Computed values

When MnCu2Ga [P4/mmm] is calculated with rSCAN (remark: not the ground state), the density of states N(E) averaged over approximately EF ± 0.2 eV is 0.509 states/eV per atom, the Fermi velocity averaged over the Fermi surface is 6.041 10⁵ m/s, the spin polarization around the Fermi energy is -37.84 % and the largest atomic spin magnetic moment is 3.764 μB.
We ran rVV10 on C22Br14 [C2/m] (remark: without LO-TO splitting) and found that its maximum zone-center phonon frequency (no LO-TO splitting) is 2187 cm-1.
We ran r2SCAN+SOC on W2FeB2 [P4/mbm] and found that its magnetic moment per atom is 0.42 μ_B/atom.
We ran DFT-PBEsol on Co2Pd2Cu3 [Imm2] (uniaxially strained by -1% along [100]) and found that its calculated energy band gap is 0.00 eV.
We ran DFT-PBEsol on CaTaNO2 [P4/mmm] and found that its average electron effective mass is 0.36 m_0.
When andalusite (Al2SiO5) (external pressure of 4 GPa) is calculated with DFT-HSE06, the calculated energy band gap is 6.94 eV. Experiment gives Al2SiO5 (andalusite, Pnnm) at ambient pressure a band gap of 9.2 eV (300 K, normal-incidence specular reflectance).
We ran TM on Ba2MgAgAl4 [C2/m] (uniaxially strained by +0.8% along [010]) and found that its density of states N(E) averaged over approximately EF ± 0.2 eV is 0.698 states/eV per atom.
We ran SG4 on Nb5C4N [R-3m] (external pressure of 10 GPa) and found that its average volume per atom is 10.6 Å^3/atom.
We ran DFT-PBEsol on Rb2AlGaS4 [C2] (remark: doubtful: the cell may not be fully relaxed) and found that its calculated direct band gap is 3.060 eV.
When Ni2AgCu2Al5 [C2/m] (-1.2% biaxial strain in the (010) plane) is calculated with EAM (force field) (remark: doubtful: it relaxed to a cell whose proportions differ from the given one's by over 8%), the average volume per atom is 15.8 Å^3/atom.
We ran DFT-PBEsol on triclinic tungsten(VI) oxide [P-1] and found that its calculated energy band gap is 1.39 eV. In experiments on it, the band gap is 2.6 eV (δ (triclinic), before transition to ε phase near -40 C).
When HI3 [P21/m] is calculated with r2SCAN+D3(BJ), the mh* (harmonic average over directions) is 1.391 m_0 and the median energy of optical transitions is 4.968 eV.
We ran PBEsol+SOC on CoNi2Ga [P4/mmm] and found that its density of states N(E) averaged over approximately EF ± 0.2 eV is 1.085 states/eV per atom, its largest atomic spin magnetic moment is 1.203 μB and its magnitude of the largest atomic orbital magnetic moment is 0.084 μB.
When Ni3Al5 [Cmmm] is calculated with SevenNet-0 (machine-learned potential), the E_form is -0.46 eV atom⁻¹.
When Cu2ZnSiS2Te2 [C2] is calculated with PET-MAD-S 1.6 (machine-learned potential) (remark: without LO-TO splitting), the maximum zone-center phonon frequency (no LO-TO splitting) is 443 cm-1.
When AlN (aluminum nitride) [F-43m] (+4.5% shear deformation between [110] and [001]) is calculated with WC, the calculated energy band gap is 3.00 eV. Experimentally, unstrained AlN (zinc blende, F-43m) has a band gap of 5.34 eV (indirect).
When NiAs-type AuSn ((0001)-plane biaxial strain: +1%) is calculated with HSEsol, the density of states N(E) averaged over approximately EF ± 0.2 eV is 0.294 states/eV per atom and the Fermi velocity averaged over the Fermi surface is 13.07 10⁵ m/s.
We ran DFT-PBEsol on IrCu11 [P-62m] ((11-20)-plane biaxial strain: +3%) and found that its density of states N(E) averaged over approximately EF ± 0.4 eV is 0.442 states/eV per atom, its elastic strain energy is 14.38 meV atom⁻¹ and its mean in-plane stress σ∥ (positive = tensile) is 6.833 GPa.
When SnO2 (stannic oxide) [Fd-3m] (uniaxially strained by -3.6% along [110]) is calculated with DFT-HSE06, the calculated direct band gap is 3.690 eV, the elastic strain energy is 10.49 meV atom⁻¹ and the uniaxial stress (tension positive) is -6.138 GPa. Measurements on unstrained SnO2 (tetragonal, P42/mnm) find a band gap of 3.6 eV.
When CrMoSi2C4 [P3m1] is calculated with PET-OMat-S (machine-learned potential), the K0 is 187 GPa.
When TiTaMo5 [Fmm2] is calculated with BEEF-vdW, the density of states N(E) averaged over approximately EF ± 0.2 eV is 0.834 states/eV per atom.
We ran DFT-PBEsol on HgCu2SbS4 [I-42m] and found that its density of states N(E) averaged over approximately EF ± 0.2 eV is 0.408 states/eV per atom.
We ran WC on CrCo3Sb4 [P-3m1] (spins parallel) and found that its density of states N(E) averaged over approximately EF ± 0.4 eV is 0.675 states/eV per atom, its spin polarization around the Fermi energy is 3.26 % and its largest atomic spin magnetic moment is 2.739 μB.
We ran PBEsol+SOC on Pd3Fe [P63/mmc] and found that its magnetic moment per atom is 1.04 μ_B/atom. Experimentally, Pd3Fe (Cu3Au type, Pm-3m) has a saturation moment per atom of 1.1 μB (polycrystal, atomically ordered, extrapolated to 0 K, magnetisation).